{"compound": "a free-standing (110) film of 8 cation layers cut from monoclinic (P21/c) HfO2", "system": "at +3% biaxial strain, bare", "method": "one-shot HSE06 on r2SCAN+rVV10 orbitals and geometries", "remark": "not checked against measurements; the k-mesh can miss a band edge", "electron affinity (from the bulk band edge, mean of both faces) [eV]": 1.12}
{"compound": "gas-phase dissociative electron attachment e⁻ + SiI(NMe2) → Si(NMe2) + I⁻", "method": "B2GP-PLYP-D3(BJ)//ωB97X-D3(BJ)", "remark": "not checked against measurements", "thermochemical threshold energy at 0 K [eV]": 0.10}
{"compound": "Si", "system": "interstitial yttrium atom (Yᵢ), global-minimum configuration found for each charge state", "method": "HSE06", "remark": "the spin is unsure", "relaxation volume (charge 0) [Å³]": 20.1, "slope of the formation energy with tensile biaxial strain in the (001) plane (charge 0) [meV/%]": -155, "slope of the formation energy with tensile strain under uniaxial stress along [110] (charge 0) [meV/%]": -72}
{"compound": "aqueous conversion of [WO2(C3H2O4)(OH)2]²⁻ (distorted octahedral, singlet, ligand bound by 2 carboxyl O) to [WO3(C3H2O4)]²⁻ (trigonal bipyramidal, singlet, ligand bound by 2 carboxyl O)", "system": "balanced by liquid water; ligand, in any protonation state: malonate", "method": "LC-ωPBE-D3(BJ)/SMD//B3LYP-D4 with no outer waters", "remark": "not checked against measurements", "standard Gibbs energy change at 25 °C [kJ/mol]": 15.3}
{"compound": "a-Al₂O₃ slab with 7.2 surface OH per nm²", "system": "reaction O-H* + MoCl5 → O-MoCl4* + HCl at a full inhibitor layer of pyrrole (bound by pyrrole + OH* → C4H4N* + H2O; 2.7 per nm²), less one molecule per cell,, A = 1.11 nm², P = 10 Pa", "method": "transition-state theory on rev-vdW-DF2//r2SCAN+rVV10", "remark": "not checked against measurements; an unconfirmed saddle; one patch of a glass that a learned potential made; the separated products may be too high; the slab has a lower form; with estimated vibrations", "log10 of the net rate per site in s⁻¹, ignoring competing reactions (250 °C)": 4.0, "log10 of the net rate per site in s⁻¹, ignoring competing reactions (400 °C)": 3.7, "log10 of the net rate per site in s⁻¹, ignoring competing reactions (550 °C)": 3.0}
{"compound": "amorphous SiOCN with 11 at.% H (Si₄₀O₄₀N₁₈C₁₀H₁₄ model)", "system": "one NO molecule, closest guest–host pair N···H at 2.02 Å, in one cell's bottleneck centred 1.88 Å from the nearest atom of the glass without the guest", "method": "r2SCAN+rVV10", "remark": "the glass is a bond-switching model; the search can miss sites where the gas takes an electron or reacts; the gas only turns or shifts at the saddle", "length of the hop over the barrier [Å]": 0.1, "largest net move of an atom of the glass in the hop over the barrier [Å]": 1.2, "barrier of that single hop from its shallower side (at coarser settings) [eV]": 0.02, "barrier of that single hop from its deeper side (at coarser settings) [eV]": 0.14}
{"compound": "gas-phase reaction GaCl2(iPr-amd) → GaCl2 + iPr-amd", "system": "iPr-amd: N,N'-diisopropylacetamidinato", "method": "ωB97M(2)//PBE0-D3(BJ)", "remark": "not checked against measurements", "bond dissociation enthalpy at 298 K [kJ/mol]": 426.7}
{"compound": "amorphous In-Ga-Zn-O (In:Ga:Zn = 1:1:2)", "system": "In atom (neighbours O at 2.09, 2.10, 2.12, 2.18 and 2.21 Å; nearest metal Zn at 3.20 Å; 3.52 Å from the defect) at an O vacancy (charge +2; the missing O was bonded to 1 In, 1 Ga and 2 Zn; nearest metals Zn at 2.4 Å, Zn at 2.4 Å, Ga at 2.6 Å, Zn at 3.3 Å and Ga at 3.4 Å)", "method": "LAK ΔSCF on r2SCAN geometries", "remark": "not checked against measurements; a learned potential made the glass; includes a lasting rearrangement of the glass; without the cell's charged background, about 0.2 eV higher per unit of positive charge", "core-level In 3d binding-energy shift (relative to its element's mean in the defect-free film) [eV]": -0.49}